We ran SevenNet-l3i5 (machine-learned potential) on ZrNbSi (#189) and found that its volume per atom is 18.2 Å³/atom.
When Ag2ZnGeTe4 (I-42m) is calculated with BEEF-vdW, the volume per atom is 32.5 Å³/atom.